C8H9NS (P21/c) / r²SCAN+rVV10 / effective mass of electrons: 9.00 m_0